crystal  functional  remark  reaction energy (each species adsorbed separately) [eV]
CCH2CH2CCCHCHC* + O* -> CCHCH2CCCHCHC* + OH* on Ru (0001)  optB88-vdW//rev-vdW-DF2  not checked against measurements  0.62